Computed values

According to DFT-LDA, the (001) Ca2CuO3 surface in Immm (12.0 Å thick film) has a WF of 2.73 eV.

According to GGA-PBEsol, the (111) In3La surface in Pm-3m (5.4 Å thick film) has a WF of 3.47 eV.

At the vdW-DF-C09 level, the (001) GeNiTi surface in Pnma (3.5 Å thick film) shows a WF of 3.70 eV.

According to MS2, the (001) Nb surface (14.7 Å thick film) has a WF of 3.70 eV. As measured, it has a work function of 4.02 eV (bcc, single crystal, (001) face).